Computed values

compound & system & method & remark & result \\
\hline
amorphous In-Ga-Zn oxide (In:Ga:Zn = 2:2:1) & O atom (bonded to 2 Ga and 1 Zn at 1.85 to 2.00 Å), defect-free, quenched sample 1 & HSE06 on r²SCAN geometries & such values missed their lab check; a learned potential made the glass & C_Q (e²qQ/h) of ¹⁷O 5.36 MHz \\
amorphous In-Ga-Zn-O (In:Ga:Zn = 3:1:1) & O atom (neighbours Ga at 1.82 Å (which has 5 O), Zn at 1.93 Å (4 O), In at 2.11 Å (5 O); 2.78 Å from the defect) at an O vacancy (charge +2; the missing O was bonded to 2 In and 1 Zn; nearest metals In at 2.6 Å, In at 2.6 Å, Zn at 2.9 Å, Ga at 3.1 Å and In at 3.5 Å) & LAK on r²SCAN geometries & such values missed their lab check; a learned potential made the glass; includes a lasting rearrangement of the glass & C_Q (e²qQ/h) of ¹⁷O 4.56 MHz; EFG tensor asymmetry 0.69 \\
amorphous In-Ga-Zn oxide (In:Ga:Zn = 1:1:2) & O atom (bonded to 1 In, 1 Ga and 1 Zn at 1.85 to 2.15 Å), defect-free, quenched sample 6 & r²SCAN with semicore states & such values missed their lab check; a learned potential made the glass & C_Q (e²qQ/h) of ¹⁷O 6.71 MHz \\
amorphous In-Ga-Zn oxide (In:Ga:Zn = 1:3:2) & O atom (bonded to 2 Ga and 1 Zn at 1.79 to 2.05 Å), defect-free, quenched sample 1 & r²SCAN with semicore states & such values missed their lab check; a learned potential made the glass; the sign means little, as η is near 1 & C_Q (e²qQ/h) of ¹⁷O -5.34 MHz \\